Calculations on a neutral vacancy on the Pt sublattice (site 2 of 4) in Sr3Pt8Zn [Cm] (36-atom cell, from the pure elements) with HSE (remark: doubtful: it includes the strain energy of another functional's geometry) yield a defect formation energy of 2.33 eV.